First-principles data

AlBNP in Pmc21, -1.5% biaxial strain in the (100) plane by DFT-PBEsol => lowest optical phonon at the zone centre (negative if imaginary) 155.3 cm⁻¹, mean lattice thermal conductivity at 300 K 60.84 W/(m K), mean lattice thermal conductivity at 300 K with a single isotope of each element 61.43 W/(m K)
Ta2Si in I4/mcm by PET-OMAD-S (machine-learned potential) => lowest optical phonon at the zone centre (negative if imaginary) 97.11 cm⁻¹
tetragonal cesium zinc fluoride Cs2ZnF5 in P4/mmm, (001) in-plane biaxial strain of +2% by DFT (LDA) => lowest optical phonon at the zone centre (negative if imaginary) 63.97 cm⁻¹
trigonal Ca2SF2 in P-3m1, under +3% shear between [0001] and [1-100] by HSEsol => lowest optical phonon at the zone centre (negative if imaginary) 154.8 cm⁻¹
L12 Pt3Ti, under uniaxial strain of -2% in the [111] direction by PET-OMat-S (machine-learned potential) => lowest optical phonon at the zone centre (negative if imaginary) 98.53 cm⁻¹
1T-PtSe2 in P-3m1 by vdW-DF2 => lowest optical phonon at the zone centre (negative if imaginary) 138.4 cm⁻¹
monoclinic Ge5Si3 in Cm, (010) in-plane biaxial strain of +2% by GFN1-xTB (tight binding) => lowest optical phonon at the zone centre (negative if imaginary) 62.11 cm⁻¹
trigonal ZrHfS3Te in P3m1, (0001) in-plane biaxial strain of +0.75% by r2SCAN+D3(BJ) => lowest optical phonon at the zone centre (negative if imaginary) 24.71 cm⁻¹
trigonal Zn2STe in P3m1, (11-20) in-plane biaxial strain of -2.4% by Stillinger-Weber (force field) => lowest optical phonon at the zone centre (negative if imaginary) 36.09 cm⁻¹
CaAl2Te4 in P4/nbm, -1% biaxial strain in the (001) plane by DFT (r2SCAN) => lowest optical phonon at the zone centre (negative if imaginary) 45.43 cm⁻¹, mean electronic relative permittivity 7.078, long-wavelength refractive index (mean over directions) 2.660
LuNbN2 in P63/mmc by hybrid DFT (HSE06) => lowest optical phonon at the zone centre (negative if imaginary) 88.48 cm⁻¹
monoclinic vanadium tantalum oxide VTaO5 in C2/c by hybrid DFT (HSE06) => lowest optical phonon at the zone centre (negative if imaginary) -38.99 cm⁻¹
tetragonal Pt-Au compound Pt5Au in P4/mmm, (001) in-plane biaxial strain of +2.4% by hybrid DFT (HSE06) => lowest optical phonon at the zone centre (negative if imaginary) 53.44 cm⁻¹
monoclinic In4AsP3 in Cm by DFT-PBEsol => lowest optical phonon at the zone centre (negative if imaginary) 44.61 cm⁻¹
cubic tantalum niobium cobalt germanide Ta3NbCo4Ge4 in P-43m, under uniaxial strain of +0.5% in the [110] direction by MACE-MPA-0+D3(BJ) (machine-learned potential) => lowest optical phonon at the zone centre (negative if imaginary) 101.6 cm⁻¹
AgSn2Te3 in Immm, +2% uniaxial strain along [010] by DFT-PBEsol => lowest optical phonon at the zone centre (negative if imaginary) 13.20 cm⁻¹
tetragonal AgEuSeF in P4/nmm by PET-OMat-S (machine-learned potential) => lowest optical phonon at the zone centre (negative if imaginary) 35.84 cm⁻¹
orthorhombic Ag2AcBS4 in I222, -3.6% [100] uniaxial strain, lateral dimensions fixed by PET-OMat-S (machine-learned potential) => lowest optical phonon at the zone centre (negative if imaginary) 34.32 cm⁻¹
GdTeCl in P4/nmm by hybrid DFT (HSE06) => lowest optical phonon at the zone centre (negative if imaginary) 62.36 cm⁻¹
cubic ruthenium silicide Ru3Si in Fm-3m, same cell size and shape as Fe3Si by hybrid DFT (HSE06) => lowest optical phonon at the zone centre (negative if imaginary) 247.3 cm⁻¹
zinc-blende InP, under +3.6% shear between [110] and [001] by DFT-PBEsol => lowest optical phonon at the zone centre (negative if imaginary) 292.8 cm⁻¹
trigonal lanthanum platinum iodide LaPtI in P-3m1, (0001) in-plane biaxial strain of +2.25% by HSE06+D3 => lowest optical phonon at the zone centre (negative if imaginary) 39.45 cm⁻¹
rutile GeO2 in P42/mnm, under +4.5% shear between [001] and [110] by SevenNet-l3i5+D3(BJ) (machine-learned potential) => lowest optical phonon at the zone centre (negative if imaginary) 145.3 cm⁻¹
hexagonal rubidium yttrium sulfide RbYS2 in P63/mmc by DFT (r2SCAN) => lowest optical phonon at the zone centre (negative if imaginary) 47.76 cm⁻¹, mean lattice thermal conductivity at 300 K 4.268 W/(m K), lattice thermal conductivity across the c axis at 300 K 5.037 W/(m K), lattice thermal conductivity along the c axis at 300 K 2.731 W/(m K), mean lattice thermal conductivity at 300 K with a single isotope of each element 4.310 W/(m K)
orthorhombic Mg3CdTeSSe2 in Amm2 by DFT-PBEsol => lowest optical phonon at the zone centre (negative if imaginary) 33.63 cm⁻¹
alpha-VBiPbO5, under uniaxial strain of -1% in the [001] direction by DFT (r2SCAN) => lowest optical phonon at the zone centre (negative if imaginary) 47.77 cm⁻¹, mean electronic relative permittivity 4.842, long-wavelength refractive index (mean over directions) 2.200
In5As2Sb3 in R3m by PET-OMAD-S (machine-learned potential) => lowest optical phonon at the zone centre (negative if imaginary) 27.00 cm⁻¹
trigonal strontium magnesium hydride SrMg2H6 in P-31m, -2.25% (11-20) biaxial strain, out-of-plane dimension fixed by vdW-DF-C09 => lowest optical phonon at the zone centre (negative if imaginary) -71.91 cm⁻¹
trigonal Al4Ga2P3N3 in P3m1 by PET-MAD-S 1.6 (machine-learned potential) => lowest optical phonon at the zone centre (negative if imaginary) 62.49 cm⁻¹
tetragonal gold copper indium telluride AuCuIn2Te4 in I-4 by DFT (r2SCAN) => lowest optical phonon at the zone centre (negative if imaginary) 29.81 cm⁻¹
tetragonal manganese iron telluride MnFeTe2 in P-4m2 by BEEF-vdW => lowest optical phonon at the zone centre (negative if imaginary) 82.44 cm⁻¹
trigonal TiCaTeO6 in P312 by SevenNet-0 (machine-learned potential) => lowest optical phonon at the zone centre (negative if imaginary) 96.94 cm⁻¹